Calculated properties

Task: estimate the r2SCAN+rVV10 result for AgSe5 (space group Cc, no. 9).
Answer: volume 27.8 Å³/atom

Task: estimate the r2SCAN+U result for Co2O7C2 (space group C2, no. 5).
Answer: energy above hull 152 meV/atom and density 2.31 g/cm³

Task: estimate the DFT (r2SCAN) result for ZnAcCsO3 (space group P21/m, no. 11).
Answer: quadrupole coupling size (Zn) 31.1 MHz, highest NQR line (Zn) 8.63 MHz, field gradient Vzz (Ac) 54.6 ×10²¹ V/m² and field gradient's asymmetry (Ac) 0.00

Task: estimate the r2SCAN+rVV10 result for Ca2Cs3I2Cl5 (space group I4/mmm, no. 139).
Answer: quadrupole coupling size (I) 118 MHz and highest NQR line (I) 35.3 MHz

Q: What does DFT (r2SCAN) give for ErSm2CeN4 (space group P2/m, no. 10)?
A: The volume is 15.6 Å³/atom.

Q: What does DFT (r2SCAN) give for Ti3RhIr2 (space group Cmmm)?
A: The formation energy is -0.89 eV/atom.

Q: What does DFT (r2SCAN) give for Bi3LaO4Cl4 (space group Amm2, no. 38)?
A: The energy above hull is 5 meV/atom, the cohesive energy is 4.22 eV/atom, the density is 7.00 g/cm³ and the formation energy with spin-orbit coupling is -1.827 eV/atom.

Q: What does r2SCAN shifted to the HSE06 gap give for Pb3Se2O6I2 (space group C2/c, no. 15)?
A: The refractive index at long wavelengths is 2.22, the electronic permittivity is 4.94, the refractive index at 589 nm is 2.33, the birefringence at long wavelengths is 0.198, the birefringence at 589 nm is 0.248 and the Abbe number is 16.

Task: estimate the r2SCAN+rVV10 result for SrLaBr5 (space group P21/m).
Answer: nearest neighbours (La–Br) 2.93 Å and nearest neighbours (Sr–Br) 3.02 Å

Q: What does r2SCAN with spin–orbit coupling give for K2Au2SnS4 (space group P-1)?
A: The valence spin splitting is 0.00 meV, the valence spin splitting coefficient α is 0.00 eV Å, the conduction spin splitting is 0.00 meV and the conduction spin splitting coefficient α is 0.00 eV Å.

Q: What does r2SCAN shifted to the HSE06 gap with spin–orbit coupling give for NaGe3SbTe5 (space group R3m, no. 160)?
A: The refractive index at 589 nm (across c) is 4.77 and the refractive index at 589 nm (along c) is 7.16.

Q: What does DFT (r2SCAN) give for ScPt2Ga7 (space group I4/mmm)?
A: The theoretical band gap with spin-orbit coupling is 0.00 eV.

Q: What does DFT (r2SCAN) give for NbZr2Hf3N6 (space group C2/m, no. 12)?
A: The daylight through a 10 nm film is 42 %, the width of hyperbolic range is 0.00 eV and the mean interband ε2 from 800 to 2500 nm is 63.

Q: What does DFT (r2SCAN) give for FrTl(SeO4)2 (space group R-3)?
A: The hole mass (in the ab plane) is 6.2 m_e and the hole mass (along c) is 4.9 m_e.

Task: estimate the DFT (r2SCAN) result for IrCs3F7 (space group P4/mbm, no. 127).
Answer: electron mass (in the ab plane) 47 m_e

Q: What does DFT (r2SCAN) give for RuLa3Ca (space group Pm-3m, no. 221)?
A: The wavelength (dip in reflectance) is 460 nm and the reflectance (dip in reflectance) is 47 %.